L21 NbCo2Al(110) surface, film thickness 6.3 Å by HSE06 (remark: doubtful: it includes the strain energy of another functional's geometry) → surface energy per unit area 2.8 J/m^2
Mo2C(010) surface (space group Pnnm), film thickness 13.0 Å by optB88-vdW (remark: doubtful: it includes the strain energy of another functional's geometry) → surface energy per unit area 3.2 J/m^2
MgSnCoF6(11-20) surface (space group P312), film thickness 8.0 Å by HISS (remark: doubtful: it includes the strain energy of another functional's geometry) → surface energy per unit area 0.4 J/m^2
Ni2AuSn2 (space group P3m1), (11-20) surface, 4.3 Å film by PBEsol → surface energy per unit area 1.1 J/m^2
MgZnO2(100) surface (space group P-4m2), film thickness 8.1 Å by r2SCAN+D3(BJ)-ATM → surface energy per unit area 1.5 J/m^2
SrCaPdGa(110) surface (space group Amm2), film thickness 10.7 Å by HSE06 (remark: doubtful: it includes the strain energy of another functional's geometry) → surface energy per unit area 0.7 J/m^2
anatase HfO2 (space group I41/amd), (110) surface, 4.2 Å film by PBEsol → surface energy per unit area 2.0 J/m^2
Hf6C3N2O(100) surface (space group C2/m), film thickness 20.5 Å by MS-B86bl (remark: doubtful: it includes the strain energy of another functional's geometry) → surface energy per unit area 1.9 J/m^2
Fe3Al2(010) surface (space group Fdd2), film thickness 6.1 Å by HISS (remark: doubtful: it includes the strain energy of another functional's geometry) → surface energy per unit area 1.9 J/m^2
MgCdSeTe (space group Cc), (010) surface, 8.8 Å film by r2SCAN → surface energy per unit area 0.4 J/m^2
ScPd2In7(100) surface (space group I4/mmm), film thickness 4.5 Å by BEEF-vdW (remark: doubtful: it includes the strain energy of another functional's geometry) → surface energy per unit area 0.7 J/m^2
NaO3 (space group Imm2), (010) surface, 13.5 Å film by HISS (remark: doubtful: it includes the strain energy of another functional's geometry) → surface energy per unit area 0.5 J/m^2
Zr2TiNbN4(110) surface (space group P4mm), film thickness 6.7 Å by vdW-DF3-opt2 (remark: doubtful: it includes the strain energy of another functional's geometry) → surface energy per unit area 1.7 J/m^2
L12 Ni3Fe (space group Pm-3m), (311) surface, 4.2 Å film by PBEsol → surface energy per unit area 2.8 J/m^2
Sr5S4Se(100) surface (space group C2/m), film thickness 12.3 Å by TM (remark: doubtful: it includes the strain energy of another functional's geometry) → surface energy per unit area 1.3 J/m^2
AgBiF4(100) surface (space group I4_1md), film thickness 11.5 Å by LDA (remark: doubtful: it includes the strain energy of another functional's geometry) → surface energy per unit area 0.5 J/m^2
Zr2GaN(11-20) surface (space group R3m), film thickness 9.7 Å by HSE06 (remark: doubtful: it includes the strain energy of another functional's geometry) → surface energy per unit area 1.9 J/m^2
RbZnP(11-20) surface (space group P6_3/mmc), film thickness 6.1 Å by r2SCAN+D4 → surface energy per unit area 0.6 J/m^2
Ti2TaMo3(11-20) surface (space group P3m1), film thickness 4.5 Å by r2SCAN+SOC (remark: doubtful: it includes the strain energy of another functional's geometry) → surface energy per unit area 2.6 J/m^2
MgTi4O8(001) surface (space group F-43m), film thickness 4.2 Å by PBEsol → surface energy per unit area 0.7 J/m^2
Cs2Rb2HgBi2(11-20) surface (space group R-3m), film thickness 12.7 Å by SevenNet-0 (machine-learned potential) → surface energy per unit area 0.1 J/m^2
GdVO4 (space group I41/amd), (100) surface, 7.2 Å film by PBEsol → surface energy per unit area 0.5 J/m^2
PbCdSnS3(11-20) surface (space group P3m1), film thickness 6.0 Å by r2SCAN+rVV10 → surface energy per unit area 0.6 J/m^2
Sc2Pd3Au4(001) surface (space group C2/m), film thickness 8.0 Å by PET-OMAD-S (machine-learned potential) → surface energy per unit area 1.6 J/m^2
Sr6Zn5Al (space group Cmmm), (010) surface, 16.2 Å film by r2SCAN → surface energy per unit area 0.6 J/m^2
TaNi2Al5(100) surface (space group I4/mmm), film thickness 3.9 Å by PBEsol → surface energy per unit area 2.0 J/m^2
Pd2Si(311) surface (space group Fm-3m), film thickness 11.9 Å by PET-OMat-S (machine-learned potential) → surface energy per unit area 1.4 J/m^2
ThCr2Si2-type SrRh2As2(100) surface, film thickness 8.1 Å by PBEsol → surface energy per unit area 1.0 J/m^2
ZnO(110) surface (space group I4/m), film thickness 11.6 Å by vdW-DF3-opt1 (remark: doubtful: it includes the strain energy of another functional's geometry) → surface energy per unit area 0.6 J/m^2
Ti3Ir2In3(10-10) surface (space group P-62m), film thickness 12.6 Å by PET-MAD-S 1.6 (machine-learned potential) → surface energy per unit area 1.9 J/m^2
Ta2MoFe(110) surface (space group Fm-3m), film thickness 6.6 Å by LDA (remark: doubtful: it includes the strain energy of another functional's geometry) → surface energy per unit area 3.1 J/m^2
LaAuAs(11-20) surface (space group P3m1), film thickness 11.0 Å by r2SCAN (remark: doubtful: it includes the strain energy of another functional's geometry) → surface energy per unit area 0.8 J/m^2